First-principles data

Ca$_4$Al$_6$O$_{12}$S (No. 217) by SevenNet-l3i5+D3(BJ) (machine-learned potential) → bulk modulus K 92 GPa
Pt2GeSi (Pmm2) by PET-OMat-S (machine-learned potential) (remark: without LO-TO splitting) → maximum zone-center phonon frequency (no LO-TO splitting) 341 cm-1
FeCo$_3$Ni (No. 8) by DFT (PBEsol) → electronic density of states near the Fermi level (within about 0.2 eV) 1.023 states/eV per atom, spin polarization P close to the Fermi level -66.55 %, maximum site-projected spin moment 2.470 μB
CdHgSTe (No. 160) by DFT (PBEsol) (remark: doubtful: it includes the strain energy of another functional's geometry) → formation enthalpy -0.27 eV/atom
ordered Sn$_{0.1}$Si$_{0.4}$Ge$_{0.5}$ (No. 8) by GFN1-xTB (tight binding) (remark: doubtful) → electron band mass 0.34 m_e
wurtzite zinc oxide, uniaxially strained by -2% along [11$\bar{2}$0] by PET-MAD-S 1.6 (machine-learned potential) → wavenumber of the lowest-lying optical phonon at the Brillouin zone centre (negative if imaginary) 89.87 cm-1
GeSSe, isolated sheet, lattice fixed to that of SnSSe by HSEsol → calculated electronic band gap 1.13 eV
B1 calcium oxide by PET-OMAD-S (machine-learned potential) → bulk modulus K 110 GPa [measured: bulk modulus = 112 GPa (piston displacement)]
iron monostannide (FeSn) (No. 191), lattice fixed to that of FeGe by DFT (r2SCAN) → electronic density of states near the Fermi level (within about 0.2 eV) 0.501 states/eV per atom, spin polarization P close to the Fermi level -13.71 %, maximum site-projected spin moment 1.968 μB [measured: unstrained FeSn (B35, P6/mmm): ordered moment = 1.5 μB (for Fe, 77 K)]
hcp ruthenium (No. 194), -1.5% equibiaxial strain in (10$\bar{1}$0) by DFT (PBEsol) → electronic density of states near the Fermi level (within about 0.2 eV) 0.761 states/eV per atom, average Fermi velocity 6.765 10⁵ m/s, E$_{strained}$ − E$_{unstrained}$ 15.05 meV atom⁻¹, mean in-plane normal stress in the tension-positive convention -12.06 GPa
Ti$_3$CrCN$_3$ (No. 8), [001] axis strained by -3%, remaining dimensions unchanged by DFT (r2SCAN) → mean nearest-neighbor separation 2.049 Å, shortest Ti–neighbor distance in the first coordination shell 2.030 Å, distance from titanium to the furthest atom in its first coordination sphere 2.160 Å
Y$_3$C$_2$Br (No. 164), +1.5% equibiaxial strain in (0001) by DFT-LDA → unit-cell edge length a 3.671 Å, unit-cell edge length c 9.700 Å, ρ$_{calc}$ 5.437 g cm⁻³, mean nearest-neighbor separation 2.537 Å, shortest Br–neighbor distance in the first coordination shell 3.058 Å, distance from bromine to the furthest atom in its first coordination sphere 3.058 Å
orthorhombic magnesium silicon nitride, uniaxially strained by +2.4% along [010] by HSE03 → calculated electronic band gap 5.17 eV [measured: unstrained MgSiN2 (Pna21): band gap = 5.6 eV (X-ray emission and absorption)]
ZrMoN$_2$ (No. 187), +1% equibiaxial strain in (0001) by DFT (PBEsol) → electronic density of states near the Fermi level (within about 0.2 eV) 0.570 states/eV per atom, average Fermi velocity 2.808 10⁵ m/s, E$_{strained}$ − E$_{unstrained}$ 3.094 meV atom⁻¹, mean in-plane normal stress in the tension-positive convention 4.324 GPa
BaNi$_2$GeAs (No. 12), [010] axis strained by +2%, remaining dimensions unchanged by DFT (PBEsol) → mean nearest-neighbor separation 2.508 Å, shortest Ba–neighbor distance in the first coordination shell 3.260 Å, distance from barium to the furthest atom in its first coordination sphere 3.775 Å
AlScO3 (Pm-3m) by r2SCAN+rVV10 → m$_h$* (harmonic average over directions) 0.653 m_e